Compound  Symmetry  System  Method  Remark  Work function [eV]  observed
(101) Sn4SbAs2 surface  I-42m  thickness t = 15.7 Å  DFT (r2SCAN)  -  4.4  -
(10-10) Ba2YS3 surface  P-3m1  thickness t = 14.4 Å  HISS  -  2.5  -
(100) Co4Ni3 surface  Immm  thickness t = 6.1 Å  r2SCAN+rVV10  -  4.5  -
(110) CaMg5Y4 surface  P4/mmm  thickness t = 10.7 Å  DFT (r2SCAN)  -  3.5  -
(100) Nb7Mo surface  I4/mmm  thickness t = 9.2 Å  hybrid DFT (HSE06)  -  4.6  -
Ag3Zn3In  P63/m  (0001) surface, 9.3 Å film  hybrid DFT (HSE06)  -  4.4  -
Zr2TiCu  -  thin (110)-oriented layer, approximately 11 Å thick, with Mn on the outermost Cu sites  optB88-vdW  -  4.0  -
(100) Ag5Cu2 surface  C2/m  thickness t = 14.2 Å  N12  -  4.0  -
(010) Pd3Ge surface  Pnma  thickness t = 11.6 Å  DFT (r2SCAN)  -  4.5  -
(10-10) Sc4Zn3Si surface  R-3m  thickness t = 6.7 Å  r2SCAN+D3(BJ)  -  3.6  -
(110) tetragonal YSi2 surface  -  thickness t = 13.8 Å  hybrid DFT (HSE06)  -  3.9  YSi2 (phase not stated): work function = 3 eV
(110) Sr2P surface  Fd-3m  thickness t = 11.0 Å  MS-B86bl  -  2.5  -
(001) Ni2GaP surface  P21/c  thickness t = 7.8 Å  DFT (r2SCAN)  -  4.7  -
(001) Y4PdNi surface  C2/c  thickness t = 5.1 Å  r2SCAN+rVV10  -  2.9  -
(101) HfZr4C4 surface  I4/m  thickness t = 11.8 Å  DFT-PBEsol  -  2.9  -
Nb3Ru  -  thin (010)-oriented layer, ≈9-Å-thick layer, film plane {110} in the underlying cubic frame  DFT (LDA)  -  4.7  -
Fe2CuAl3  -  (110) film, about 8 Å thick, with Mn for the outermost Cu  hybrid DFT (HSE06)  doubtful  4.6  -
(10-10) CaNi2 surface  P63/mmc  thickness t = 13.0 Å  DFT (r2SCAN)  -  2.8  -
CoFe  Pm-3m  (110) surface, 5.9 Å film  TM  -  5.0  -
GdCrO4  I41/amd  (110) surface, 5.1 Å film  DFT-PBEsol  -  4.7  -
ScPt5Zn4  P4/mmm  (110) surface, 6.1 Å film  r2SCAN+SOC  -  4.5  -
(001) Hf2Ni3Cu4 surface  C2/m  thickness t = 12.0 Å  DFT (r2SCAN)  -  4.8  -
(001) Sr5Ca2 surface  C2/m  thickness t = 9.1 Å  rev-vdW-DF2  -  2.4  -
Ti5Ni3  P4/mmm  (110) surface, 4.2 Å film  DFT (LDA)  -  3.9  -